Simulation summary

When the neutral point defect V(Sr) in SrNiSnGe₂ (strontium nickel tin germanide) (space group I4mm, tetragonal) (pure-element reservoirs, 25-atom supercell) is calculated with PET-MAD-S 1.6 (machine-learned potential), the formation energy is 2.8 eV.
When Ba4Sn3TeS12 (space group Pm) is calculated with r2SCAN (remark: doubtful: it includes the strain energy of another functional's geometry), the formation energy is -1.2 eV/atom.
When the neutral point defect V(Al) (site 3 of 5) in intermetallic Ag₃Al₅ (space group P1, triclinic) (32-atom host supercell, Ag-rich regime) is calculated with LDA (remark: doubtful: it includes the strain energy of another functional's geometry), the formation energy is 1.0 eV.
We ran r²SCAN-L on the neutral point defect V(In) (next to 2 As and 2 N) in In₂Al₂NAs₃ (space group Amm2, orthorhombic) (pure-element reservoirs, 32-atom supercell) (remark: doubtful: it includes the strain energy of another functional's geometry) and found that its formation energy is 2.1 eV.
We ran r²SCAN+D3(BJ) on a sheet of Bi3Sb3S4Te5 (space group P1) (2 layers) (remark: doubtful) and found that its electron affinity is 4.2 eV.
We ran BLYP on the (001) facet of CsO₄Br (space group I4₁/amd, tetragonal) (thickness t = 11.1 Å) and found that its computed band gap is 3.8 eV.
We ran r2SCAN on the point defect Sn(Sb) in Al₅As₃Sb₂ (space group Cm, monoclinic) (1 out of 6) (remark: doubtful: the moment doesn't fit the electron count, so bands are partly filled on this k-mesh) and found that its net spin moment of the cell is 0.667 μB and its largest spin moment on one atom is 0.099 μB.
When a slab cut parallel to the (010) plane of Tl₂Se₅ (thallium selenide) (roughly 12 angstroms thick) is calculated with PBEsol, the ionization potential is 4.7 eV.
When intermetallic Nb₈W₂Mo (space group C2/m, monoclinic) is calculated with MS0, the computed band gap is 0.0 eV.
When the neutral point defect V(I) in Cs₂TcBr₄I₂ (space group I4/mmm, tetragonal) (36-atom host supercell) is calculated with HSEsol (remark: doubtful: the run may have ended in a false, metastable or unconverged electronic or spin state), the density of states within about 0.4 eV of the Fermi level is 0.473 states/eV per atom.
We ran PBEsol on Th₂NSbO (space group I4̄m2, tetragonal) and found that its elastic constant C13 is 62.71 GPa, its elastic constant C33 is 154.7 GPa, its elastic constant C44 is 28.91 GPa, its Poisson's ratio (Hill average) is 0.297, its longitudinal speed of sound in a polycrystal is 4.141 km/s and its transverse speed of sound in a polycrystal is 2.225 km/s.
When the (112̄0) facet of In₅P₃As₂ (space group R3̄m, rhombohedral) (thickness t = 3.9 Å) is calculated with HSE06, the ionization potential is 4.7 eV.
When a sheet of InGa5Te4S2 (space group Cm) (2 layers) is calculated with r²SCAN+D4 (remark: doubtful), the ionization potential is 5.5 eV.
We ran r2SCAN on the point defect Co(Cr) in Cr₂InS₄ (chromium indium sulfide) (space group I4₁/amd, tetragonal) (1 out of 8) and found that its density of states within about 0.4 eV of the Fermi level is 0.343 states/eV per atom, its spin polarisation near the Fermi level is 49.91 %, its net spin moment of the cell is 24.48 μB and its largest spin moment on one atom is 3.168 μB.
When Cs₃KTe₂Cl₈I₄ (space group P4̄m2, tetragonal) is calculated with PBEsol, the formation energy is -1.2 eV/atom.
We ran HSE06 on the (10-10) surface of Ba2SrS3 (space group P-3m1) (15.2 Å film) and found that its computed band gap is 2.1 eV.
We ran HSEsol on the (010) surface of BiInO3 (space group Pna21) (5.6 Å film) and found that its computed smallest direct gap is 3.996 eV.
We ran PBEsol on the point defect Sn(Ga) (site 2 of 3) in intermetallic Zr₂RuGa₈ (space group P4/mmm, tetragonal) (1 out of 32) and found that its density of states within about 0.4 eV of the Fermi level is 0.379 states/eV per atom.
When Au3Ag2 (space group I4/mmm) is calculated with PET-OMat-S (machine-learned potential), the bulk modulus is 114 GPa.
We ran r2SCAN on Mg₄Ag₂InGaS₈ (space group Amm2, orthorhombic) and found that its onset of strong absorption (10 per μm) is 3.461 eV, its reflectance at 589 nm is 16.92 %, its refractive index at 589 nm is 2.398, its extinction coefficient at 589 nm is 0.000, its refractive index at 193 nm is 2.679 and its extinction coefficient at 193 nm is 1.290.
When the (110) surface of Zr5Fe4Co (space group P4/mmm) (8.9 Å film) is calculated with r2SCAN (remark: doubtful), the surface energy is 1.9 J/m2.
When a slab cut parallel to the (110) plane of intermetallic VPd₂Cu (about 8 Å thick, with gold in place of the outermost copper) is calculated with r2SCAN, the density of states within about 0.2 eV of the Fermi level is 0.784 states/eV per atom.
When intermetallic VMoCu₁₀ (space group C2/m, monoclinic) is calculated with MACE-MPA-0 (machine-learned potential), the formation energy is 0.2 eV/atom.
When the (010) facet of Tl₃SeF (space group P2₁/m, monoclinic) (thickness t = 8.5 Å) is calculated with PBEsol, the ionization potential is 4.5 eV.